Calculated properties

Task: estimate the r2SCAN+rVV10 result for C6H9N3S3 [P63/m].
Answer: N-site Vzz -7.79 ×10²¹ V/m², nitrogen electric field gradient (EFG) asymmetry parameter 0.29, N NQCC (absolute value) 3.85 MHz, highest-frequency N NQR line 3.17 MHz, S-site Vzz -20.3 ×10²¹ V/m² and sulfur electric field gradient (EFG) asymmetry parameter 0.92

Task: estimate the DFT (r2SCAN) result for BaPd4As3 [P4/mmm, tetragonal].
Answer: lightness in the CIE L*a*b* color space 80, colour parameter a* 0.00, yellowness (b*) 20 and C* value in CIELAB color space 20

Task: estimate the r2SCAN + SOC result for C17H11IN6 [Cc, monoclinic].
Answer: r2SCAN+SOC band gap 1.27 eV

Task: estimate the r2SCAN+rVV10 result for KScIn2Cl6 [R-3, rhombohedral].
Answer: Sc–Cl nearest-neighbor distance 2.48 Å, K–Cl nearest-neighbor distance 3.06 Å and In–Cl nearest-neighbor distance 3.07 Å

Q: What does DFT (r2SCAN) give for Li2CdUSe4 [P2/m, monoclinic]?
A: The effective valence band density of states (300 K) is 1.4e+20 cm⁻³, the spacing between the uppermost valence band and the next one of like spin is 0.43 eV and the absolute energy difference between the majority- and minority-spin VBMs is 0.87 eV.

Q: What does DFT (r2SCAN) give for Sc5Mg2Rh2Pd [P4/mbm]?
A: The width of the hyperbolic frequency range is 0.00 eV and the average interband dielectric loss factor ε″ over the 800–2500 nm band is 37.

Q: What does DFT (r2SCAN) give for Zr2V3Ni [P63/mmc, hexagonal]?
A: The V NQCC (absolute value) is 3.27 MHz, the highest-frequency V NQR line is 0.702 MHz, the Ni-site Vzz is -2.17 ×10²¹ V/m², the nickel electric field gradient (EFG) asymmetry parameter is 0.18, the Ni NQCC (absolute value) is 8.50 MHz and the highest-frequency Ni NQR line is 4.27 MHz.

Task: estimate the hybrid DFT (HSE06) result for PbTi2O6 [C2/m, monoclinic].
Answer: calculated minimum direct energy gap 2.53 eV, calculated band-gap energy (incl. SOC) 2.24 eV and calculated Eg^dir (with SOC) 2.54 eV